DFT results

At the r2SCAN+rVV10 level, P42/mbc SeO2(100) on R-3c Al2O3(11-23) shows a work of interfacial separation of 0.557 J m-2, a minimum distance across the interface d_min of 1.87 Å and an interface dipole potential step ΔV of -1.58 eV.
According to HSE06+SOC, a Ge0.90625Sn0.09375/Ge heterostructure, (110) orientation, at the in-plane lattice constant of Si0.21875Ge0.78125 has an electron barrier from Ge0.90625Sn0.09375 into Ge of 0.174 eV, a hole barrier from Ge0.90625Sn0.09375 into Ge of 0.214 eV, a theoretical bandgap of Ge0.90625Sn0.09375 of 0.265 eV and a theoretical bandgap of Ge of 0.654 eV.
At the r2SCAN+rVV10 level, the PtCoO2(01-12)/PdCoO2(01-12) interface shows a work of interfacial separation of 3.64 J m-2, a minimum distance across the interface d_min of 1.88 Å and a Φ(PtCoO2) − Φ(PdCoO2) of 0.0192 eV.
At the r2SCAN+rVV10 level, Pnma CaZrO3(010) on P42/nmc ZrO2(001) shows a work of interfacial separation of 1.79 J m-2, a minimum distance across the interface d_min of 2.05 Å and an interface dipole potential step ΔV of -1.73 eV.
According to r2SCAN+rVV10, the K2SO4(010)/InP(110) interface has a work of interfacial separation of 0.529 J m-2, a minimum distance across the interface d_min of 2.27 Å and an interface dipole potential step ΔV of -1.27 eV.
At the r2SCAN with HSE06 band edges level, CoSi on Ga2AsP(001) (remark: this method failed a lab check: a barrier's change between two contacts on one III–V crystal; this method failed a lab check: a barrier's change between two nitrides or other such compounds on Si or Ge) shows a Schottky barrier height for electrons of 1.08 eV and a Schottky barrier height for holes of 0.724 eV.
At the r2SCAN level, the Na/GaP(110) interface shows an areal energy density of the interface of -0.139 J m-2.
According to a dielectric-dependent hybrid+SOC, a LaGa0.5Sc0.5O3/BiGa0.5Sc0.5O3 heterostructure, (001) orientation, at the in-plane lattice constant of BiGa0.5Sc0.5O3 has a hole barrier from LaGa0.5Sc0.5O3 into BiGa0.5Sc0.5O3 of -1.02 eV, a theoretical bandgap of LaGa0.5Sc0.5O3 of 6.60 eV and a theoretical bandgap of BiGa0.5Sc0.5O3 of 3.28 eV.
According to r2SCAN+rVV10, P21/m HfSe3(001) on R-3 MnTiO3(10-14) has a work of interfacial separation of 0.439 J m-2, a minimum distance across the interface d_min of 2.92 Å and an interface dipole potential step ΔV of -0.544 eV.
According to r2SCAN+rVV10, a MgI2/antimonene heterobilayer has an interlayer adhesion energy of 9.13 meV Å⁻², a separation between the two sheets of 4.07 Å and a potential step due to the interface dipole of -0.106 eV.
At the r2SCAN+rVV10 level, the IrAs3(110)/InP(110) interface shows a work of interfacial separation of 1.62 J m-2, a minimum distance across the interface d_min of 2.32 Å and an interface dipole potential step ΔV of -0.137 eV.
According to r2SCAN+rVV10, the Mg3NF3(100)/Ge(100) interface, fit 4 has a work of interfacial separation of 0.767 J m-2, a minimum distance across the interface d_min of 2.08 Å and an interface dipole potential step ΔV of -2.26 eV.
According to r2SCAN+rVV10, P4/nmm TaMoN(001) on Pnma CaSc2O4(001) (remark: this method failed a lab check: work of separation) has a work of interfacial separation of 1.86 J m-2.
According to r2SCAN, HfCdZn4 (space group F-43m) (nonmagnetic calculation) has a mass per unit volume of 9.41 g/cm3, an atomisation energy per atom of 2.22 eV/atom and a density of states at the Fermi level of 0.391 per eV per atom.
According to r2SCAN+rVV10, the Nb(110)/Al(110) interface has a work of interfacial separation of 3.62 J m-2, a minimum distance across the interface d_min of 2.70 Å and a Φ(Nb) − Φ(Al) of 0.553 eV.
At the r2SCAN+rVV10 with HSE06 band edges level, a BeTe(110)/CaO(100) stack shows a hole barrier from BeTe into CaO of 1.85 eV and an electron barrier from CaO into BeTe of -1.08 eV.